Calculated properties

Task: estimate the HSE06 on r2SCAN geometries result for a Ga atom (bonded to 4 O; 2.78 Å from the defect) at interstitial H (charge -1; as a hydroxyl; nearest metals Zn at 2.6 Å, Zn at 2.6 Å, In at 2.7 Å, Ga at 2.8 Å and Ga at 3.1 Å) in amorphous InGaZnO4 of low density (4.75 g/cm³) (remark: such values missed their lab check; a learned potential made the glass; metals trap two of the electrons, and in HSE06 such forms are almost never as stable as charge +1).
Answer: ⁷¹Ga quadrupole coupling C_Q (eQV_zz/h) 13.5 MHz

Q: What does LAK on r2SCAN geometries give for a Ga atom (bonded to 4 O; 3.39 Å from the defect) at an O vacancy holding one H (charge -1; as H on metal; the missing O was bonded to 3 Ga; nearest metals Ga at 1.4 Å, Ga at 1.6 Å, Ga at 2.2 Å, Ga at 3.4 Å and Zn at 3.4 Å) in amorphous oxide of Ga and Zn in the atomic ratio 2:1 (remark: such values missed their lab check; a learned potential made the glass; metals trap two of the electrons, and in HSE06 such forms are almost never as stable as charge +1)?
A: The ⁷¹Ga quadrupole coupling C_Q (eQV_zz/h) is 19.2 MHz.

Task: estimate the r²SCAN result for a Ga atom (bonded to 4 O at 1.83 to 1.88 Å) in amorphous oxide of In and Ga in the atomic ratio 1:1 (quenched, defect-free, sample ID 3) (remark: such values missed their lab check; a learned potential made the glass).
Answer: ⁷¹Ga quadrupole coupling C_Q (eQV_zz/h) 6.6 MHz and EFG tensor asymmetry 0.52

Task: estimate the LAK on r2SCAN geometries result for a Ga atom (bonded to 6 O; 2.95 Å from the defect) at an O vacancy holding two H (charge +2; as one H on metal and a hydroxyl; the missing O was bonded to 3 Ga; nearest metals Ga at 2.0 Å, Ga at 2.2 Å, Ga at 2.6 Å, Ga at 3.2 Å and Ga at 3.4 Å) in amorphous oxide of In and Ga in the atomic ratio 1:5 (remark: such values missed their lab check; a learned potential made the glass).
Answer: ⁷¹Ga quadrupole coupling C_Q (eQV_zz/h) -6.9 MHz

Task: estimate the LAK on r2SCAN geometries result for a Ga atom (bonded to 4 O; 3.69 Å from the defect) at interstitial H (charge -1; as H on metal; nearest metals Zn at 1.8 Å, In at 1.8 Å, Ga at 2.5 Å, Ga at 3.1 Å and In at 3.2 Å) in amorphous indium gallium zinc oxide with an atomic ratio of In:Ga:Zn = 2:2:1 (remark: such values missed their lab check; a learned potential made the glass; usually not the lowest form at this charge).
Answer: ⁷¹Ga quadrupole coupling C_Q (eQV_zz/h) -7.5 MHz

Task: estimate the LAK on r2SCAN geometries result for a Ga atom (bonded to 4 O; 2.55 Å from the defect) at interstitial H (charge -1; as a hydroxyl; nearest metals Zn at 2.5 Å, Ga at 2.6 Å, Zn at 2.6 Å, Zn at 2.6 Å and Zn at 2.6 Å) in amorphous oxide of Ga and Zn in the atomic ratio 1:1 (remark: such values missed their lab check; a learned potential made the glass; it may ionize in a larger cell; metals trap two of the electrons, and in HSE06 such forms are almost never as stable as charge +1; includes a lasting rearrangement of the glass).
Answer: ⁷¹Ga quadrupole coupling C_Q (eQV_zz/h) -15.5 MHz

Q: What does LAK on r2SCAN geometries give for a Ga atom (bonded to 4 O; 3.63 Å from the defect) at an O vacancy holding two H (charge 0; as two H on metals; the missing O was bonded to 1 Ga and 3 Zn; nearest metals Ga at 1.8 Å, Zn at 2.0 Å, Zn at 2.2 Å, Zn at 2.2 Å and Ga at 3.0 Å) in amorphous indium gallium zinc oxide with an atomic ratio of In:Ga:Zn = 1:3:2 (remark: such values missed their lab check; a learned potential made the glass)?
A: The ⁷¹Ga quadrupole coupling C_Q (eQV_zz/h) is -18.8 MHz.

Q: What does r²SCAN give for a Ga atom (bonded to 4 O; 3.03 Å from the defect) at an O vacancy holding two H (charge 0; as two H on metals; the missing O was bonded to 3 In; nearest metals In at 2.0 Å, In at 2.2 Å, In at 2.3 Å, Ga at 3.0 Å and Zn at 3.1 Å) in amorphous indium gallium zinc oxide with an atomic ratio of In:Ga:Zn = 4:2:3 (remark: such values missed their lab check; a learned potential made the glass)?
A: The ⁷¹Ga quadrupole coupling C_Q (eQV_zz/h) is 8.1 MHz and the EFG tensor asymmetry is 0.67.

Task: estimate the HSE06 on r2SCAN geometries result for a Ga atom (bonded to 4 O at 1.79 to 1.89 Å) (the higher in coupling of 2 such) in amorphous Ga-Zn oxide (Ga:Zn = 5:1) (defect-free, quenched sample 2) (remark: such values missed their lab check; a learned potential made the glass).
Answer: ⁷¹Ga quadrupole coupling C_Q (eQV_zz/h) 20.2 MHz

Q: What does r²SCAN give for a Ga atom (bonded to 5 O at 1.85 to 2.03 Å) in amorphous form of Ga2O3 (quenched, defect-free, sample ID 3) (remark: such values missed their lab check; a learned potential made the glass)?
A: The ⁷¹Ga quadrupole coupling C_Q (eQV_zz/h) is -19.8 MHz and the EFG tensor asymmetry is 0.78.

Task: estimate the HSE06 on r2SCAN geometries result for a Ga atom (bonded to 4 O at 1.79 to 1.91 Å) in amorphous indium gallium zinc oxide with an atomic ratio of In:Ga:Zn = 1:3:6 (quenched, defect-free, sample ID 3) (remark: such values missed their lab check; a learned potential made the glass).
Answer: ⁷¹Ga quadrupole coupling C_Q (eQV_zz/h) -19.4 MHz

Q: What does HSE06 on r2SCAN geometries give for a Ga atom (bonded to 5 O; to 4 O without the defect; 2.86 Å from the defect) at interstitial H (charge -1; as a hydroxyl; nearest metals In at 2.6 Å, In at 2.6 Å, In at 2.7 Å, Ga at 2.8 Å and Ga at 2.9 Å) in amorphous oxide of In and Ga in the atomic ratio 3:1 (remark: such values missed their lab check; a learned potential made the glass; it may ionize in a larger cell; metals trap two of the electrons, and in HSE06 such forms are almost never as stable as charge +1)?
A: The ⁷¹Ga quadrupole coupling C_Q (eQV_zz/h) is -14.2 MHz.

Q: What does r²SCAN give for a Ga atom (neighbours O at 1.81, 1.83 and 1.86 Å; H at 1.66 Å; nearest metal Zn at 3.02 Å; 1.63 Å from the defect) at an O vacancy holding one H (charge +1; as H on metal; the missing O was bonded to 1 In, 1 Ga and 1 Zn; nearest metals Ga at 1.6 Å, Zn at 2.0 Å, In at 2.4 Å, Zn at 3.5 Å and Zn at 3.7 Å) in amorphous indium gallium zinc oxide with an atomic ratio of In:Ga:Zn = 2:1:2 (remark: such values missed their lab check; a learned potential made the glass; the sign means little, as η is near 1)?
A: The ⁷¹Ga quadrupole coupling C_Q (eQV_zz/h) is -13.3 MHz and the EFG tensor asymmetry is 0.95.

Task: estimate the LAK on r2SCAN geometries result for a Ga atom (bonded to 4 O at 1.82 to 1.89 Å) in amorphous In-Ga-Zn oxide (In:Ga:Zn = 5:1:6) (defect-free, quenched sample 1) (remark: such values missed their lab check; a learned potential made the glass).
Answer: ⁷¹Ga quadrupole coupling C_Q (eQV_zz/h) -20.2 MHz

Task: estimate the r²SCAN result for a Ga atom (bonded to 4 O at 1.81 to 1.94 Å) in amorphous indium gallium zinc oxide with an atomic ratio of In:Ga:Zn = 2:1:1 (quenched, defect-free, sample ID 3) (remark: such values missed their lab check; a learned potential made the glass).
Answer: ⁷¹Ga quadrupole coupling C_Q (eQV_zz/h) 19.7 MHz and EFG tensor asymmetry 0.54

Q: What does r²SCAN give for a Ga atom (bonded to 5 O; 2.57 Å from the defect) at interstitial H (charge -1; as H on metal; nearest metals In at 1.9 Å, In at 1.9 Å, Ga at 2.5 Å, Ga at 2.6 Å and In at 3.2 Å) in amorphous oxide of In and Ga in the atomic ratio 2:1 (remark: such values missed their lab check; a learned potential made the glass; usually not the lowest form at this charge; includes a lasting rearrangement of the glass)?
A: The ⁷¹Ga quadrupole coupling C_Q (eQV_zz/h) is -12.4 MHz and the EFG tensor asymmetry is 0.37.

Task: estimate the HSE06 on r2SCAN geometries result for a Ga atom (bonded to 4 O; 3.19 Å from the defect) at an O vacancy (charge +2; the missing O was bonded to 1 In, 1 Ga and 2 Zn; nearest metals Zn at 2.0 Å, Zn at 2.3 Å, In at 2.6 Å, Ga at 2.9 Å and Ga at 3.2 Å) in amorphous In-Ga-Zn oxide (In:Ga:Zn = 5:1:3) (remark: such values missed their lab check; a learned potential made the glass; includes a lasting rearrangement of the glass).
Answer: ⁷¹Ga quadrupole coupling C_Q (eQV_zz/h) 10.3 MHz

Task: estimate the LAK on r2SCAN geometries result for a Ga atom (bonded to 4 O; 3.11 Å from the defect) at an O vacancy holding one H (charge +1; as H on metal; the missing O was bonded to 4 In; nearest metals In at 2.0 Å, In at 2.3 Å, In at 2.6 Å, In at 2.7 Å and Ga at 3.4 Å) in amorphous In-Ga-Zn oxide (In:Ga:Zn = 10:1:1) (remark: such values missed their lab check; a learned potential made the glass; the sign means little, as η is near 1).
Answer: ⁷¹Ga quadrupole coupling C_Q (eQV_zz/h) -10.1 MHz